According to HSE06, TaSn₂ (I4/mcm) (remark: doubtful: it includes the strain energy of another functional's geometry) has a formation enthalpy of -0.02 eV atom⁻¹.
According to MACE-MPA-0 (machine-learned potential), CdHg₂S₃ (Imm2) has a formation enthalpy of -0.30 eV atom⁻¹.
According to LDA, ordered InTa₀.₅Nb₀.₅O₄ (P2) (remark: doubtful: it includes the strain energy of another functional's geometry) has a formation enthalpy of -2.65 eV atom⁻¹.
At the r2SCAN level, Pt₂PdTe₆ (P3̄1m) shows a formation enthalpy of -0.40 eV atom⁻¹.
At the BEEF-vdW level, Ta₃VCu₂ (Amm2) shows a formation enthalpy of 0.10 eV atom⁻¹.
At the LDA level, ScInO (R-3m) (remark: doubtful: it includes the strain energy of another functional's geometry) shows a formation enthalpy of -2.27 eV atom⁻¹.
According to HSE06, Mo₃WCr₉ (R3m) has a formation enthalpy of 0.92 eV atom⁻¹.
At the rVV10 level, a nanosheet of WMo₂ReSe₈ (Pm) (1 layer) shows a formation enthalpy of -0.31 eV atom⁻¹.
According to SevenNet-l3i5 (machine-learned potential), Y2Mg3SiGe (P-1) has a formation enthalpy of -0.47 eV atom⁻¹.
According to HSE06, SrLa₂Sn₂ (P4/mbm) (remark: doubtful: it includes the strain energy of another functional's geometry) has a formation enthalpy of -0.76 eV atom⁻¹.
At the HSE06 level, CuAg₃O₄ (Fmmm) (remark: doubtful: it relaxed to a cell whose proportions differ from the given one's by over 8%) shows a formation enthalpy of -0.05 eV atom⁻¹.
At the LDA level, LuScCl₄Br₂ (C2) shows a formation enthalpy of -2.31 eV atom⁻¹.